DFT results

CaZnCuGe$_2$ (#119) was studied in HSE06 (remark: doubtful: it includes the strain energy of another functional's geometry), where its formation energy from the elements equals -0.39 eV atom⁻¹. Within SevenNet-l3i5 (machine-learned potential), Sr$_2$ThS$_4$ (#65) is found to have a formation energy from the elements of -2.08 eV atom⁻¹. SnCdTe$_2$ (#156) was studied in r2SCAN+rVV10, where its formation energy from the elements equals -0.22 eV atom⁻¹. Within PET-OMat-S (machine-learned potential), CuZrSn (#186) is found to have a formation energy from the elements of -0.38 eV atom⁻¹. Within BEEF-vdW, Y3AsS2 (P-3m1) is found to have a formation energy from the elements of -1.90 eV atom⁻¹. YZrCu$_2$ (#225) was studied in r²SCAN, where its formation energy from the elements equals -0.09 eV atom⁻¹. Fr$_2$SnCl$_4$ (#139) was studied in BLYP+SOC, where its formation energy from the elements equals -1.62 eV atom⁻¹. Within PBEsol, Mg$_9$InSi$_2$ (#123) is found to have a formation energy from the elements of -0.04 eV atom⁻¹.